When La2Fe3CoGe4 (space group C222) is calculated with r2SCAN meta-GGA (remark: the magnetic order is undecided), the largest site-resolved magnetic moment is 2.74 μB, the net magnetization is 0.00 T, the modulus of the electron spin polarization P(E_F) is 0.00 % and the FM stabilisation energy against the most favourable competing order is -41 meV per magnetic atom. When CuVO2 (space group C2/m) is calculated with r²SCAN+U, the ΔE_f is -1.8 eV/atom. We ran r²SCAN+rVV10 on BaGa4C5 (space group P21/m) and found that its density is 4.94 g/cm³, its signed distance to the hull of all other phases (positive above) is 69 meV per atom, its cohesive energy E_c is 5.48 eV/atom and its DOS at the Fermi level is 0.17 per eV per atom. When the (10-14) surface plane of NiSi(BO3)2 (space group R-3) is calculated with r2SCAN meta-GGA, the surface energy γ is 1.0 J/m2. When RbSr2AsI2 (space group P-6m2) is calculated with r2SCAN meta-GGA, the calculated energy gap is 1.2 eV. We ran r2SCAN meta-GGA on MoCu6 (space group P-1) and found that its ΔE_f is 0.0 eV/atom. We ran AFQMC on cohesion (with the RPA's size correction) on BaPoO3 (space group R3c) and found that its AFQMC atomization energy per atom is 4.49 eV/atom and its correlation share of E_coh is 54 %. When CrIr2O7 (space group P21/c) is calculated with r²SCAN+rVV10, the ΔE_f is -1.2 eV/atom. We ran r²SCAN+rVV10 on Ni2Ir2S5 (space group Cm) and found that its net spin moment is 0.0 μB per atom. We ran r²SCAN+rVV10 on ZrRu2O7 (space group C2/c) and found that its largest site-resolved magnetic moment is 1.06 μB, its net magnetization is 0.00 T and its FM stabilisation energy against the most favourable competing order is -163 meV per magnetic atom. We ran r²SCAN+rVV10 on CuAuSe (space group C2/c) and found that its ΔE_f is -0.1 eV/atom. When TbFe2SiC (space group C2/c) is calculated with r2SCAN meta-GGA (remark: 4f moments left out), the largest site-resolved magnetic moment is 2.06 μB, the net magnetization is 0.00 T, the modulus of the electron spin polarization P(E_F) is 0.00 % and the FM stabilisation energy against the most favourable competing order is -139 meV per magnetic atom. We ran r²SCAN+rVV10 on AgNiPS4 (space group P21/m) and found that its volume per atom is 19 Å3/atom. When NbAs (space group P-6m2) is calculated with r²SCAN+rVV10, the ΔE_f is -0.8 eV/atom. When Mn3FeRe3F21 (space group Cc) is calculated with r²SCAN+U, the largest site-resolved magnetic moment is 4.17 μB and the net magnetization is 0.00 T. We ran r²SCAN+rVV10 on 1T-titanium diselenide and found that its modulus of rigidity is 25 GPa and its Young's modulus of elasticity is 61 GPa. We ran r2SCAN meta-GGA on TaNb2C3 (space group P63/mmc) and found that its modulus of rigidity is 216 GPa and its Young's modulus of elasticity is 530 GPa. We ran r2SCAN meta-GGA on MgNb2N4 (space group Cmcm) and found that its ΔE_f is -1.1 eV/atom. We ran r²SCAN+U on Cu3Ti2Ta2O12 (space group C2/m) (remark: not an altermagnet) and found that its maximum spin polarization of the current over all directions is 0.00 %, its largest altermagnetic splitting between spin-up and spin-down bands is 0.00 eV and its mean altermagnetic spin-splitting energy ⟨ΔE⟩ is 0.000 eV. We ran r2SCAN meta-GGA on K3Ta2TcO8F (space group Cmcm) and found that its calculated energy gap is 1.3 eV. When BaMnCrO6 (space group P-1) is calculated with r²SCAN+U (remark: the magnetic order is undecided), the net spin moment is 0.3 μB per atom. When CaCr2Bi2 (space group I4/mmm) is calculated with r2SCAN meta-GGA, the volume per atom is 26 Å3/atom. When the (310) surface of Cs4SiTe4 (space group P-43m) is calculated with r²SCAN+rVV10, the surface energy γ is 0.1 J/m2. When SrMn(CO3)2 (space group P-1) is calculated with r²SCAN+U, the calculated minimum vertical gap between the valence and conduction bands is 4.58 eV. When gadolinium tantalate (space group P21/c) is calculated with r2SCAN meta-GGA, the energy lowering from the most stable collinear to a spiral spin structure is 0.0 meV per magnetic atom, the turn angle per unit length of the magnetic spiral is 0 ° per nm and the canting angle from collinear alignment of the spin spiral's closest spins that rotate relative to each other is 0.00 °. When MgCN2 (space group R-3m) (gap: G0W0) is calculated with G0W0 from r²SCAN, the calculated minimum direct G0W0 band gap without excitonic effects is 7.17 eV. We ran r²SCAN+U on BaSrTiF6 (space group P21) and found that its density is 4.41 g/cm³ and its signed distance to the hull of all other phases (positive above) is 40 meV per atom. We ran r2SCAN meta-GGA on ordered PrMn2Ge0.25Si0.75C (space group P4mm) and found that its volume per atom is 17 Å3/atom. When Ni10Re2O17 (space group P-3) is calculated with r²SCAN+U, the modulus of rigidity is 40 GPa and the Young's modulus of elasticity is 96 GPa. We ran the learned potential PET-MAD, at its own relaxed structure and not DFT's on Zn2Ru2O5 (space group Pm) and found that its volume after relaxation with a machine learning potential is 11.24 Å3/atom, its ML-potential energy of formation for structures optimised with the same potential is -1.246 eV/atom and its machine-learned force field energy above the hull of competing phases at MLFF-optimised geometries is 82 meV per atom. We ran r2SCAN meta-GGA on Ni2Pd3 (space group P4/mmm) and found that its density is 10.93 g/cm³, its signed distance to the hull of all other phases (positive above) is 29 meV per atom, its cohesive energy E_c is 4.31 eV/atom and its DOS at the Fermi level is 1.08 per eV per atom. We ran r2SCAN meta-GGA on BaNb2Co2As4 (space group Imma) (remark: the magnetic order is undecided) and found that its net spin moment is 0.3 μB per atom.